DFT results

Q: What does harmonic transition-state theory on r2SCAN+rVV10//rev-vdW-DF2 give for the decomposition of surface-bound Zn(C2H5)Cl to surface-bound Zn(C2H5) and chlorine adatom on Mo(110) (remark: the same calculation in rev-vdW-DF2 missed its lab check on barriers; no saddle, as the path falls straight to the products; a reactant or product has no intact minimum)?
A: The log10 of the backward rate constant in s⁻¹ (300 °C, per site at unit coverages) is 4.4.

Q: What does harmonic transition-state theory on optB88-vdW//rev-vdW-DF2 give for the decomposition of surface-bound RuH(PF2)2(PF3) to surface-bound Ru(PF2)2(PF3) and hydrogen adatom on Ru(0001) (remark: the same calculation in rev-vdW-DF2 missed its lab check on barriers; a ligand is bound by another atom than usual)?
A: The log10 of the backward rate constant in s⁻¹ (300 °C, per site at unit coverages) is 10.3.

Task: estimate the harmonic transition-state theory on RPBE//rev-vdW-DF2 result for the reaction Rh(acac)(cod)* → Rh(cod)* + acac* on Rh(111) (acac: acetylacetonate, cod: 1,5-cyclooctadiene).
Answer: log10 of the backward rate constant in s⁻¹ (300 °C, per site at unit coverages) 8.4 and log10 of the reaction probability per collision from the gas (300 °C) -11.4

Task: estimate the harmonic transition-state theory on RPBE//rev-vdW-DF2 result for the elementary step SiCl3CH3* + * → SiCl2CH3* + Cl* on tetragonal WSi2(112) with Si termination.
Answer: log10 of the backward rate constant in s⁻¹ (300 °C, per site at unit coverages) -6.6 and log10 of the reaction probability per collision from the gas (300 °C) -14.1

Q: What does harmonic transition-state theory on rev-vdW-DF2 give for the reaction cyclo[C(CH3)CH2CH2CHCH]* → MeCpH* + H* on Sc/Si-terminated ScSi(010) (axes c < a < b) (MeCpH: 1-methylcyclopentadiene) (remark: this method missed its lab check on barriers; the barrier may be too low, as DFT didn't follow the whole path)?
A: The log10 of the backward rate constant in s⁻¹ (300 °C, per site at unit coverages) is 6.7.

Task: estimate the harmonic transition-state theory on optB88-vdW//rev-vdW-DF2 result for the reaction SiH4* + I* → SiH3* + HI* on Si-terminated TaSi2(10-12) (remark: the same calculation in rev-vdW-DF2 missed its lab check on barriers; the barrier may be far too high, as the path may not begin at the reactant's lowest pose).
Answer: log10 of the backward rate constant in s⁻¹ (300 °C, per site at unit coverages) 9.3

Task: estimate the harmonic transition-state theory on optB88-vdW//rev-vdW-DF2 result for the reaction MoBr* → Mo* + Br* on Si-terminated tetragonal MoSi2(112) precovered with 7.3 Si per nm² (periodic surface cell of 1.24 square nanometres) (remark: the same calculation in rev-vdW-DF2 missed its lab check on clean surfaces' barriers; the surface itself rearranges; the layer rearranges into a lower form than its reference; the search may have missed a lower arrangement of the layer; only an estimate, as no saddle converged).
Answer: log10 of the backward rate constant in s⁻¹ (300 °C, per site at unit coverages) 10.6

Task: estimate the harmonic transition-state theory on r2SCAN+rVV10//rev-vdW-DF2 result for the fragmentation of surface-bound Co(cyclo[CCHCHCHCH]) into Co and cyclo[CCHCHCHCH] adsorbates on the (110) face of CoAl (Al/Co-terminated) (remark: the same calculation in rev-vdW-DF2 missed its lab check on barriers; the energy of spin polarization is rev-vdW-DF2's; the program warned about an electronic state; the saddle has no imaginary mode on a rigid slab; may be too high, as its change with spin is borrowed; the slab's lower magnetic state isn't used).
Answer: log10 of the backward rate constant in s⁻¹ (300 °C, per site at unit coverages) 11.5

Q: What does harmonic transition-state theory on rev-vdW-DF2 give for the surface dissociation step CH(ad) → C(ad) + H(ad) on NiSi(111), Ni/Si termination (remark: this method missed its lab check on barriers; the surface itself rearranges)?
A: The log10 of the backward rate constant in s⁻¹ (300 °C, per site at unit coverages) is 2.1.

Task: estimate the harmonic transition-state theory on optB88-vdW//rev-vdW-DF2 result for the Al-terminated γ-TiAl(110) surface reaction TiI4* + Al(CH3CH(CH2)CH3)3* → TiI3* + Al(CH3CH(CH2)CH3)3I* (remark: the same calculation in rev-vdW-DF2 missed its lab check on barriers; the program warned about an electronic state; close to its periodic image, so may depend on the cell's size; only an estimate, as no saddle converged).
Answer: log10 of the backward rate constant in s⁻¹ (300 °C, per site at unit coverages) -0.5

Task: estimate the harmonic transition-state theory on RPBE//rev-vdW-DF2 result for the reaction Si2Cl6* → 2 SiCl3* on Si-terminated C49-TiSi2(021) (axes a < c < b) (remark: only an estimate, as no saddle converged; further bonds break past the saddle).
Answer: log10 of the backward rate constant in s⁻¹ (300 °C, per site at unit coverages) -5.7 and log10 of the reaction probability per collision from the gas (300 °C) -20.7

Task: estimate the harmonic transition-state theory on RPBE//rev-vdW-DF2 result for the reaction Ru(acac)3* → Ru(CH3C(O)CC(CH3)O)(acac)2* + H* on Ru/Si-terminated CsCl-type RuSi(110) (acac: acetylacetonate) (remark: the barrier may be too low, as DFT didn't follow the whole path).
Answer: log10 of the backward rate constant in s⁻¹ (300 °C, per site at unit coverages) -3.5 and log10 of the reaction probability per collision from the gas (300 °C) -34.3

Task: estimate the harmonic transition-state theory on rev-vdW-DF2 result for the reaction Rh(acac)3* → Rh(CH3C(O)CC(CH3)O)(acac)2* + H* on Al/Rh-terminated RhAl(110) (acac: acetylacetonate) (remark: this method missed its lab check on barriers; the surface itself rearranges; close to its periodic image, so may depend on the cell's size).
Answer: log10 of the backward rate constant in s⁻¹ (300 °C, per site at unit coverages) -13.7

Q: What does harmonic transition-state theory on optB88-vdW//rev-vdW-DF2 give for the reaction Mo((CH3)3CN)(N(CH3)2)* → Mo(N(CH3)2)* + (CH3)3CN* on Mo/N-terminated β-Mo2N(001) (remark: the same calculation in rev-vdW-DF2 missed its lab check on barriers; a much lower path may exist; an earlier saddle may be higher)?
A: The log10 of the backward rate constant in s⁻¹ (300 °C, per site at unit coverages) is 7.6.

Task: estimate the harmonic transition-state theory on r2SCAN+rVV10//rev-vdW-DF2 result for the reaction Si2Cl6* → SiCl2SiCl3* + Cl* on Si-terminated CoSi2(111) precovered with 2.7 Co per nm² (1.12 nm² cell) (remark: the same calculation in rev-vdW-DF2 missed its lab check on clean surfaces' barriers; may include the slab's own magnetism; an adsorbate has partly split; DFT didn't follow the whole path; the saddle is mainly another motion than the bond's breaking).
Answer: log10 of the backward rate constant in s⁻¹ (300 °C, per site at unit coverages) -2.8

Task: estimate the harmonic transition-state theory on optB88-vdW//rev-vdW-DF2 result for the Langmuir–Hinshelwood step Ru(CH3CH(CH2)CH3)Cl3(ad) + H(ad) → RuCl3(ad) + CH3CH(CH3)CH3(ad) on RuAl(100) with Al termination (remark: the same calculation in rev-vdW-DF2 missed its lab check on barriers; a bond is so stretched that an adsorbate may be little more than its pieces).
Answer: log10 of the backward rate constant in s⁻¹ (300 °C, per site at unit coverages) 9.7

Task: estimate the harmonic transition-state theory on optB88-vdW//rev-vdW-DF2 result for the reaction IrHCl2* + H* → IrCl2* + H2* on Ir(111) (remark: the same calculation in rev-vdW-DF2 missed its lab check on barriers; a bond is so stretched that an adsorbate may be little more than its pieces; only an estimate, as no saddle converged).
Answer: log10 of the backward rate constant in s⁻¹ (300 °C, per site at unit coverages) 8.4

Task: estimate the harmonic transition-state theory on rev-vdW-DF2 result for the elementary step W((CH3)3CN)(ads) → W(ads) + (CH3)3CN(ads) on the W(110) surface (remark: this method missed its lab check on barriers; the saddle has no imaginary mode on a rigid slab; the path may not begin at the reactant's pose).
Answer: log10 of the backward rate constant in s⁻¹ (300 °C, per site at unit coverages) 3.5

Q: What does harmonic transition-state theory on optB88-vdW//rev-vdW-DF2 give for the reaction Si2H6* → 2 SiH3* on Si-terminated TiSi(210) (axes b < c < a) (remark: the same calculation in rev-vdW-DF2 missed its lab check on barriers)?
A: The log10 of the backward rate constant in s⁻¹ (300 °C, per site at unit coverages) is 8.2 and the log10 of the reaction probability per collision from the gas (300 °C) is 0.0.

Q: What does harmonic transition-state theory on rev-vdW-DF2 give for the reaction Al(CH3)* + H* → Al* + CH4* on Al-terminated θ-CuAl2(001) (remark: this method missed its lab check on barriers)?
A: The log10 of the backward rate constant in s⁻¹ (300 °C, per site at unit coverages) is -4.5.

Task: estimate the harmonic transition-state theory on RPBE//rev-vdW-DF2 result for the reaction SiBr4* → SiBr3* + Br* on Si-terminated ZrSi2(021) (axes c < a < b).
Answer: log10 of the backward rate constant in s⁻¹ (300 °C, per site at unit coverages) -2.0 and log10 of the reaction probability per collision from the gas (300 °C) -9.8

Q: What does harmonic transition-state theory on optB88-vdW//rev-vdW-DF2 give for CH2CHCH2* dissociation to CH2CHCH* and H* on the Co/Si-terminated CoSi(100) surface with 13.7 preadsorbed Si atoms per nm² (periodic surface cell of 1.17 square nanometres) (remark: the same calculation in rev-vdW-DF2 missed its lab check on clean surfaces' barriers; the surface itself rearranges; the barrier may be far too high, as the path may not begin at the reactant's lowest pose)?
A: The log10 of the backward rate constant in s⁻¹ (300 °C, per site at unit coverages) is -2.9.

Q: What does harmonic transition-state theory on RPBE//rev-vdW-DF2 give for the reaction NH3* + O* → NH2* + OH* on Si-terminated PtSi(011) (axes b < a < c) (remark: no saddle, as the path falls straight to the products)?
A: The log10 of the backward rate constant in s⁻¹ (300 °C, per site at unit coverages) is 1.4.

Q: What does harmonic transition-state theory on r2SCAN+rVV10//rev-vdW-DF2 give for the decomposition of the NbF adsorbate to Nb and F adatoms on silicon-terminated NbSi2(10-12) (remark: the same calculation in rev-vdW-DF2 missed its lab check on barriers; the surface itself rearranges; the saddle has no imaginary mode on a rigid slab; an earlier saddle may be higher)?
A: The log10 of the backward rate constant in s⁻¹ (300 °C, per site at unit coverages) is 10.8.